DFT results

Task: estimate the LDA result for SnGeO4 in P-421m.
Answer: conduction-band effective mass 0.20 m0

Task: estimate the rev-vdW-DF2 result for Pb4SiC3 in P3m1 (at a pressure of 2 GPa).
Answer: a 3.679 Å, unit-cell edge length c 13.84 Å, D_calc 9.135 g/cm3, average nearest-neighbour interatomic distance 2.265 Å, shortest C–neighbor distance in the first coordination shell 1.752 Å and longest C–X distance (X = first-shell neighbor) 2.602 Å

Q: What does GW (G0W0 from PBEsol) give for HfZr3O8 in P2?
A: The calculated energy gap is 6.10 eV.

Task: estimate the MACE-MPA-0 (machine-learned potential) result for Cs2SnBr4Cl2 in I4/mmm.
Answer: volume 38.1 Å^3/atom

Task: estimate the rev-vdW-DF2 result for BiRu2AsO6 in R3 (at a pressure of 3 GPa).
Answer: volume 11.8 Å^3/atom

Task: estimate the PBE+D3(BJ) result for Janus SnSSe in P3m1 ((0001) biaxial strain, ε∥ = +1%, ε⊥ = 0).
Answer: directionally averaged hole effective mass (harmonic mean) 0.678 m0, strain-induced change in total energy 2.028 meV/atom and direction-averaged in-plane stress σip (positive for tension) 1.376 GPa

Q: What does PBEsol give for Ta2VC3 in Immm (-2.4% (100) biaxial strain)?
A: The a is 3.130 Å, the lattice parameter b is 4.261 Å, the unit-cell edge length c is 9.010 Å, the D_calc is 12.40 g/cm3, the average nearest-neighbour interatomic distance is 2.131 Å and the shortest C–neighbor distance in the first coordination shell is 2.130 Å.

Task: estimate the GFN1-xTB (tight binding) result for CoNi2Si6 in Immm (+0.75% (001) biaxial strain).
Answer: strain-induced change in total energy 0.915 meV/atom and direction-averaged in-plane stress σip (positive for tension) 1.030 GPa

Task: estimate the r²SCAN result for TiTaSi2 in P-6m2 (-3.6% (010) biaxial strain).
Answer: DOS near EF (about ±0.2 eV) 0.514 states/eV per atom and mean Fermi velocity ⟨vF⟩ 5.556 10⁵ m/s

Q: What does PET-OMat-S (machine-learned potential) give for InAlN2 in Pmc21?
A: The volume is 13.1 Å^3/atom.

Task: estimate the LDA result for KYSn2O6 in Amm2 (at 7.5 GPa).
Answer: volume 12.1 Å^3/atom

Q: What does PBEsol give for Mg3PdAu8 in P-4m2?
A: The DOS near EF (about ±0.4 eV) is 0.299 states/eV per atom.

Q: What does PBEsol+D3(BJ) give for w-indium mononitride?
A: The lowest optical phonon frequency at Γ (imaginary shown as negative) is 75.70 cm^-1.

Task: estimate the optB86b-vdW result for In2AlPAs2 in Imm2 ([010]–[001] shear strain: +1.5%).
Answer: directionally averaged hole effective mass (harmonic mean) 0.109 m0

Task: estimate the PBEsol result for Ti3NbSi2Pb2 in Pmmm (at a pressure of 16 GPa).
Answer: volume 15.9 Å^3/atom

Task: estimate the PBE result for Zr2V3C2N3 in I4mm.
Answer: DOS near EF (about ±0.2 eV) 0.694 states/eV per atom